Calculated properties

r2SCAN gives Sc3PbS (Cmcm) a mass per unit volume of 5.72 g/cm³, an E_hull (compound itself excluded from the hull) of 17 meV atom⁻¹, a crystal binding energy relative to isolated atoms of 4.72 eV/atom and a Fermi-level density of states of 0.76 per eV per atom.

r2SCAN gives ZrAuIn (#216) a mass per unit volume of 9.90 g/cm³, an E_hull (compound itself excluded from the hull) of -73 meV atom⁻¹ and a crystal binding energy relative to isolated atoms of 4.44 eV/atom.

r2SCAN predicts that ScMoO4 (Pbcn) has a mass per unit volume of 4.94 g/cm³, an E_hull (compound itself excluded from the hull) of 51 meV atom⁻¹ and a crystal binding energy relative to isolated atoms of 6.31 eV/atom.

r2SCAN predicts that KZnAs (#194) has a mass per unit volume of 3.79 g/cm³, an E_hull (compound itself excluded from the hull) of -103 meV atom⁻¹ and a crystal binding energy relative to isolated atoms of 2.34 eV/atom.

r2SCAN predicts that Cu₅₄Au₁₁ (#174) has a mass per unit volume of 11.35 g/cm³, an E_hull (compound itself excluded from the hull) of 59 meV atom⁻¹, a crystal binding energy relative to isolated atoms of 3.78 eV/atom and a Fermi-level density of states of 0.30 per eV per atom.

r2SCAN predicts that K₂AlF₅ (#123) has a mass per unit volume of 2.59 g/cm³, an E_hull (compound itself excluded from the hull) of 10 meV atom⁻¹ and a crystal binding energy relative to isolated atoms of 4.73 eV/atom. As measured, K2AlF5 (K2AlF5-3, orthorhombic Pbcn) has a density of 2.97 g/cm³ (single crystal, 293 K, X-ray density, single-crystal X-ray diffraction).

r2SCAN predicts that Ti₄AlN₂ (#63) has a mass per unit volume of 4.67 g/cm³, an E_hull (compound itself excluded from the hull) of 73 meV atom⁻¹, a crystal binding energy relative to isolated atoms of 5.85 eV/atom and a Fermi-level density of states of 0.46 per eV per atom.

r2SCAN0 gives Ba₂₄Sr₇YbO₃₂ (#160) a mass per unit volume of 5.92 g/cm³ and an E_hull (compound itself excluded from the hull) of 56 meV atom⁻¹.

r2SCAN+rVV10 predicts that α-OsP₄ (#14) has a mass per unit volume of 6.77 g/cm³, an E_hull (compound itself excluded from the hull) of 16 meV atom⁻¹ and a crystal binding energy relative to isolated atoms of 5.00 eV/atom. In experiments on OsP4 (P21/c), the density is 6.78 g/cm³ (r (CdP4 type), 298 K, X-ray density).

r2SCAN+rVV10 gives Cu₂GaBSe₄ (#82) a mass per unit volume of 5.70 g/cm³, an E_hull (compound itself excluded from the hull) of 30 meV atom⁻¹ and a crystal binding energy relative to isolated atoms of 3.90 eV/atom.

r2SCAN+rVV10 predicts that chalcopyrite CuBSe₂ has a mass per unit volume of 5.77 g/cm³, an E_hull (compound itself excluded from the hull) of 33 meV atom⁻¹ and a crystal binding energy relative to isolated atoms of 4.15 eV/atom.

r2SCAN gives AlHf₄N₃ (#194) a mass per unit volume of 11.94 g/cm³, an E_hull (compound itself excluded from the hull) of 21 meV atom⁻¹, a crystal binding energy relative to isolated atoms of 6.97 eV/atom and a Fermi-level density of states of 0.23 per eV per atom.

r2SCAN predicts that CdAlAsSe (R3m) has a mass per unit volume of 4.80 g/cm³, an E_hull (compound itself excluded from the hull) of 14 meV atom⁻¹ and a crystal binding energy relative to isolated atoms of 3.20 eV/atom.

r2SCAN predicts that Ti₅In₂Sb (#140) has a mass per unit volume of 6.39 g/cm³, an E_hull (compound itself excluded from the hull) of 102 meV atom⁻¹, a crystal binding energy relative to isolated atoms of 4.10 eV/atom and a Fermi-level density of states of 0.56 per eV per atom.

r2SCAN gives Hf4Ru12C3 (P4/mmm) a mass per unit volume of 12.47 g/cm³, an E_hull (compound itself excluded from the hull) of 64 meV atom⁻¹, a crystal binding energy relative to isolated atoms of 6.89 eV/atom and a Fermi-level density of states of 0.52 per eV per atom.

r2SCAN gives PtSi₁₅C₁₆ (#121) (spin-restricted) a mass per unit volume of 3.98 g/cm³, a crystal binding energy relative to isolated atoms of 6.31 eV/atom and a Fermi-level density of states of 0.06 per eV per atom.

r2SCAN predicts that V₄C₃ (#65) has a mass per unit volume of 5.77 g/cm³, an E_hull (compound itself excluded from the hull) of 64 meV atom⁻¹, a crystal binding energy relative to isolated atoms of 6.51 eV/atom and a Fermi-level density of states of 0.61 per eV per atom.

r2SCAN+rVV10 gives Gd₃Pd₄Si₄ (#71) a mass per unit volume of 8.17 g/cm³, an E_hull (compound itself excluded from the hull) of 17 meV atom⁻¹, a crystal binding energy relative to isolated atoms of 5.51 eV/atom and a Fermi-level density of states of 0.53 per eV per atom.

r2SCAN gives chalcopyrite CuInS2 (I-42d) a mass per unit volume of 4.75 g/cm³, an E_hull (compound itself excluded from the hull) of -43 meV atom⁻¹ and a crystal binding energy relative to isolated atoms of 3.68 eV/atom. In the lab, CuInS2 (I-42d) shows a density of 4.75 g/cm³ (chalcopyrite).

r2SCAN predicts that Ta54S (P4/mmm) (no spin) has a mass per unit volume of 16.43 g/cm³, a crystal binding energy relative to isolated atoms of 7.82 eV/atom and a Fermi-level density of states of 1.116 per eV per atom.

r2SCAN gives Ag₂MgGeS₄ (#7) a mass per unit volume of 4.08 g/cm³, an E_hull (compound itself excluded from the hull) of 0 meV atom⁻¹ and a crystal binding energy relative to isolated atoms of 3.55 eV/atom.

r2SCANh gives Mg₃₂GeSi₁₅ (#229) a mass per unit volume of 2.08 g/cm³ and an E_hull (compound itself excluded from the hull) of 0 meV atom⁻¹.

r2SCAN predicts that In₁₇Sn₁₂ (#217) has a mass per unit volume of 7.01 g/cm³, a crystal binding energy relative to isolated atoms of 2.64 eV/atom and a Fermi-level density of states of 0.47 per eV per atom.

r2SCAN predicts that Ta₆W₃Mo (#11) has a mass per unit volume of 16.93 g/cm³, an E_hull (compound itself excluded from the hull) of 21 meV atom⁻¹, a crystal binding energy relative to isolated atoms of 7.82 eV/atom and a Fermi-level density of states of 0.88 per eV per atom.